DFT results

ion-pair production in the gas phase (e + OsO2F2 → OsOF2⁺ + O⁻ + e) | PBE0-D3(BJ)//ωB97X-D3(BJ) (remark: not checked against measurements) | thermochemical reaction threshold ΔE(0 K): 13.07 eV
low-cristobalite SiO2 (101) facet terminated by single silanols at 4.9/nm², O atom (in C4H10AlO4; bonded to 2 O) of the adsorbed product of the step O-AlMe(OiPr)* + O3 → O-Al(OiPr)(CH2-OOOH)* (earlier: AlMe2(OiPr) monomer binds at O-H and loses Me as CH4), θ = 0.61 nm⁻² | r2SCAN ΔSCF on r2SCAN+rVV10 geometries (remark: its lab check passed, but had no case like this; the product may have lower forms; less sure, as electrons probably drifted into a level that the hole pulls down) | O 1s binding energy (referenced to the vacuum level of the adsorbate-free surface, calibrated to one measured line): 541.12 eV | ΔE_B(O 1s) relative to the substrate line: 3.15 eV | relaxation contribution to the O 1s chemical shift with respect to the substrate peak: -0.38 eV
an adlayer of CH on Si-terminated tetragonal WSi2(112), 1.24 nm² cell | RPBE//rev-vdW-DF2 (remark: not checked against measurements) | mean reaction energy per adsorbate for forming the adlayer from CH4(g) and H2(g), at 0.8 nm⁻²: 1.14 eV | mean reaction energy per adsorbate for forming the adlayer from CH4(g) and H2(g), at 3.2 nm⁻²: 1.23 eV | mean reaction energy per adsorbate for forming the adlayer from CH4(g) and H2(g), at 9.6 nm⁻²: 1.70 eV
the first intermediate in the aqueous cleavage of the Si-Si bond of SiHF-Si on an edge of a ten-atom cage cut from silicon and capped with H, as on a (100) face (a cluster model of silicon) by F⁻, 3 further explicit waters, etchant at 1 mol/L, associative path; at this point: adduct | B3LYP-D4/C-PCM | length of the Si–Si bond to the leaving group: 2.360 Å
clean C54-TiSi2(001), C atom (bonded to 2 H, C and Zn, and to Ti of the surface; one of 2 alike) of intact adsorbed ZnEt2, θ = 0.64 nm⁻² | PBEsol ΔSCF on r2SCAN+rVV10 geometries (remark: not checked against measurements; the thin slab distorts; the surface is metastable, as it has a lower form) | core-level C 1s binding-energy shift (relative to C bonded to 2 H, C and Zn in gaseous ZnEt2, after adding the adsorbate-free surface's work function): -1.59 eV
amorphous In-Ga oxide (In:Ga = 1:2), Ga atom (neighbours O at 1.80, 1.84, 1.99 and 2.05 Å; H at 1.68 Å; nearest metal Ga at 2.79 Å; 1.68 Å from the defect) at an O vacancy holding one H (charge -1; as H on metal; the missing O was bonded to 4 Ga; nearest metals Ga at 1.7 Å, Ga at 2.0 Å, Ga at 2.2 Å, Ga at 2.2 Å and Ga at 3.3 Å) | LAK on r2SCAN geometries (remark: such values missed their lab check; a learned potential made the glass; it may ionize in a larger cell; metals trap two of the electrons, and in HSE06 such forms are almost never as stable as charge +1) | ⁷¹Ga quadrupole coupling C_Q (eQV_zz/h): -23.6 MHz | η_Q: 0.35
adsorbate layer of OH on Si-terminated RhSi(011) with the MnP structure (axes c > a > b), A = 1.58 nm² | r2SCAN+rVV10//rev-vdW-DF2 (remark: not checked against measurements) | mean reaction energy per adsorbate for forming the adlayer from H2O(g) and H2(g), at 0.6 nm⁻²: -1.35 eV | mean reaction energy per adsorbate for forming the adlayer from H2O(g) and H2(g), at 2.5 nm⁻²: -1.34 eV | mean reaction energy per adsorbate for forming the adlayer from H2O(g) and H2(g), at 5.1 nm⁻²: -1.34 eV
free pair of neutral iron and palladium atoms, lowest-energy state found, separate α and β spatial orbitals | scalar-relativistic MP2 (remark: less sure, as one determinant describes the pair poorly; unlike r2SCAN's) | net number of unpaired electrons at 1.5 Å: 2
clean (110) surface of molybdenum, Mo(C6H6)2 adsorbed on a full inhibitor layer of acetic acid (bound by AcOH → C2H3O* + O* + ½ H2; 3.9 per nm²), less one molecule per cell,, supercell area of 1.54 nm² | transition-state theory on optB88-vdW//r2SCAN+rVV10 (remark: not checked against measurements; a structure isn't fully relaxed; with estimated vibrations) | Arrhenius E_des for intact molecular desorption at 250 °C: 1.12 eV | log10 k_des (k_des in s⁻¹) for desorption of the intact molecule at 150 °C: 3.0 | log10 k_des (k_des in s⁻¹) for desorption of the intact molecule at 250 °C: 5.6 | log10 k_des (k_des in s⁻¹) for desorption of the intact molecule at 350 °C: 7.3
4H-silicon carbide, Ir_Si center, 4H phase, 1×10²⁰ cm⁻³ defects on Si h sites, charge state +1, without free-carrier scattering, orientationally averaged | r2SCAN + T-matrix and Boltzmann transport (remark: this method missed its lab check on dopants that give free carriers; the defect's scattering is probably a little low) | lattice thermal conductivity at 300 K with a boundary scattering length of 20 nm: 25.7 W/(m·K) | lattice thermal conductivity at 300 K with a boundary scattering length of 100 nm: 55.2 W/(m·K) | lattice thermal conductivity at 300 K with a boundary scattering length of 1000 nm: 85.8 W/(m·K)
interstitial N2 in amorphous In-Ga-O (In:Ga = 3:1), E_F = E_CBM, with respect to N2(g), site bordering a void, geometry at charge 0: N2 molecule, both N atoms without metal bonds | DFT-r2SCAN (remark: a learned potential made the glass; not checked against measurements; without dispersion; one site in one model) | formation energy of the defect in the 0 charge state: 1.53 eV
polar o-Hf0.5Zr0.5O2 co-doped with cation-site La (12.5%) and anion-site F (6.25%), zero stress, single Hf14Zr14La4O60F4 SQS, homogeneous polarization switching via Pbcm, O ions crossing the cation planes | r2SCAN+rVV10 (remark: not checked against measurements) | energy barrier for polarization reversal: 147.3 meV per formula unit | reaction energy of polarization switching, E_final − E_initial, without dopant rearrangement: 19.0 meV per formula unit | switched charge density along c divided by two (P_s): 67.3 μC/cm2
gas-phase dissociation Se(NMe2) → Se + NMe2 | B2GP-PLYP-D3(BJ)//ωB97X-D3(BJ) (remark: not checked against measurements) | bond strength (BDE, 0 K): 2.49 eV
bare (100) face of TiN, C atom (in C4F5; bonded to 2 C and F) of reacted hexafluorobutadiene (split into C4F5 (on Ti) and F (on Ti)), θ = 0.86 nm⁻² | r2SCAN+rVV10 (remark: other products may be lower) | shortest C–C bond length: 1.33 Å | longest C-C bond distance: 1.43 Å | d_C-F: 1.42 Å | height h above the top non-H atom of the adsorbate-free slab: 2.8 Å
Ni3Te2 in P21/m, r2SCAN structure, axes b < a < c | r2SCAN + SOC + Boltzmann transport with a constant relaxation time (remark: the same calculation in r2SCAN missed its lab check on Hall coefficients for a constant mean free path; a component's sign depends on the scattering that is assumed) | direction-averaged initial slope dρ_H/dB of the ordinary Hall resistivity at 295 K (negative if electron-like): 1.86 ×10⁻¹⁰ m³/C
SiO2 film on the Si(001) substrate in model 3, O atom (bonded to 2 Si at 1.64 to 1.65 Å with an angle of 141°; 0.4 Å into the Si from the interface) in a stack | r2SCAN ΔSCF on HSE06 geometries (remark: atoms' shifts narrowly missed their lab check; one small model of the interface; includes this model's interface dipole) | O 1s binding energy shift relative to the average inside the amorphous SiO2: -1.37 eV
beta-silicon nitride in P6_3/m, #176, C_Si-O_N complex, ground-state configuration in each charge state | DFT-r2SCAN (remark: not checked against measurements) | Ω_rel for q = +1 with E_F at the valence-band maximum: -6.1 Å3 | relaxation volume ΔV_rel of the +1 charge state, Fermi energy at the conduction band edge: -3.8 Å3 | strain derivative of the defect formation energy, dE_f/dε, for biaxial tension in the (001) plane, q = +1, E_F at the VBM: 18 meV/% | minimum ∂E_form/∂ε over orientations, uniaxial tension along [100] with lateral relaxation, charge state +1, Fermi level at E_v: -56 meV/% | strain coefficient of the formation energy (tension positive) for uniaxial loading along [100] with free lateral relaxation, most positive over orientations, charge +1, Fermi level at E_V: 110 meV/%
slab of orthorhombic Hf0.5Zr0.5O2 between the (001) faces of two tungsten electrodes, O atom (bonded to 1 Hf at 2.10 Å and 2 Zr at 2.12 to 2.17 Å; 3.9 Å into the orthorhombic Hf0.5Zr0.5O2 from the electrode's outer plane that the polarization points away from) in a stack | LAK ΔSCF on r2SCAN geometries (remark: atoms' shifts narrowly missed their lab check; one small model of the interface; the oxide's binding energies are probably too high) | E_B(O 1s) relative to E_F, calibrated to one measured peak: 530.53 eV
added W atom in a-TaC, atom relaxed after insertion at the largest voids, unweighted mean over sites | DFT-r2SCAN (remark: a learned potential made the glass) | Q_B(W), relaxed site: 0.95 e | Bader atomic volume of W in the relaxed resting position: 14.5 Å3 | μ(W) at the equilibrium site: 0.0 μ_B | d_min(W–X) at rest, X = any neighbouring atom: 2.08 Å
non-crystalline TiO2 with 4.1 surface OH groups per square nanometer, H2O adsorbed on a full inhibitor layer of butylphosphonic acid (bound by BuPO3H2 + OH* → PC4H10O3* + H2O; 3.4 per nm²), supercell area of 1.46 nm² | transition-state theory on ωB97M-V//r2SCAN+rVV10 (remark: r2SCAN+rVV10 missed its lab check on layers' densities and losses; one patch of a glass that a learned potential made) | Arrhenius E_des for intact molecular desorption at 250 °C: 0.50 eV | log10 k_des (k_des in s⁻¹) for desorption of the intact molecule at 150 °C: 10.1 | log10 k_des (k_des in s⁻¹) for desorption of the intact molecule at 250 °C: 11.2 | log10 k_des (k_des in s⁻¹) for desorption of the intact molecule at 350 °C: 12.0 | log10 k_des (k_des in s⁻¹) for desorption of the intact molecule at 450 °C: 12.5
the gas-phase dissociative electron attachment e⁻ + TiCp(NH2)2 → Ti(NH2)2⁻ + Cp | B2GP-PLYP-D3(BJ)//ωB97X-D3(BJ) (remark: not checked against measurements; spin-contaminated) | thermochemical reaction threshold ΔE(0 K): 4.05 eV
rhodium in Fm-3m, #225, H atoms dispersed at random in the lattice interstices, defect-to-lattice-site ratio 12.0:100 | DFT-PBEsol | typical d_NN(H–H): 2.70 Å | typical nearest-neighbor distance from H to Rh: 1.92 Å | typical d_NN(Rh–Rh): 2.65 Å
low-density a-InGaZnO4 model with ρ = 5.24 g·cm⁻³, In atom (bonded to 4 O and 1 H; to 6 O without the defect; 1.87 Å from the defect) at interstitial H (charge -1; as H on metal; nearest metals In at 1.8 Å, In at 1.9 Å, Zn at 2.8 Å, Zn at 3.0 Å and Zn at 3.3 Å) | HSE06 on r2SCAN geometries (remark: such values missed their lab check, which had only other elements; a learned potential made the glass; usually not the lowest form at this charge; includes a lasting rearrangement of the glass) | C_Q (e²qQ/h) of ¹¹⁵In: 214 MHz
breaking of the Zr-O bond in a cluster model of ZrO2, Zr(OH)2F-OZr(OH)3, on reaction with HF in the aqueous phase, explicit solvation by 3 further H2O, 1 mol dm⁻³ etchant, mechanism in which the metal first coordinates the new ligand | LC-ωPBE-D3(BJ)/SMD//B3LYP-D4 (remark: this method missed its lab check; includes the metal's uptake of water; the metal may hold too few waters; forms with a further bridge, which can be much lower, were left out) | Gibbs energy change ΔG for forming the prereaction complex from the separated reactants at 25 °C: -70.2 kJ mol⁻¹ | Gibbs free energy difference ΔG at 25 °C of transition state 1 (Zr-F formation accompanied by H transfer) with respect to the sum of the isolated reactants: -34.1 kJ mol⁻¹ | G(intermediate) − G(separated reactants) at 25 °C (bond intact, new non-aqua ligand on the metal): -90.5 kJ mol⁻¹ | free energy of the second transition state (Zr–O bond breaking) relative to the isolated reactants at 25 °C: -80.5 kJ mol⁻¹ | Gibbs energy ΔG of the post-reactive complex relative to the reactants at infinite separation (25 °C): -96.8 kJ mol⁻¹